C12H24N2Te2 (P-1, no. 2) by r2SCAN+D3(BJ) -> theoretical band-gap energy 1.10 eV
zinc-blende AlAs (F-43m), -2% biaxial strain in the (001) plane by GW (G₀W₀@PBE) -> theoretical band-gap energy 1.89 eV [experimental value: unstrained AlAs (F-43m): band gap 2.16 eV (approximate)]
Hf1 Se4 Sn1 (P-1, no. 2), ordered P-1 structure with 50% unlike-atom pairs by HSE06+D3(BJ) -> theoretical band-gap energy 1.14 eV
Al2 Mo1 Ti3 (P4/mmm, no. 123), P = 2 GPa by TM -> theoretical band-gap energy 0.00 eV
As2 Ca4 Cd1 Mg1 P2 (Cm, no. 8) by HSE06 -> theoretical band-gap energy 2.03 eV
Mg1 Pb2 Se1 Te2 (I4/mmm, no. 139), in the Pb2CdSeTe2 lattice by HISS -> theoretical band-gap energy 1.38 eV
S4 Ta1 V1 (P21212, no. 18) by r2SCAN+SOC -> theoretical band-gap energy 0.00 eV
Y9Al3SO2 (P-3m1), +0.75% uniaxial strain along [0001] by HSE06 -> theoretical band-gap energy 0.00 eV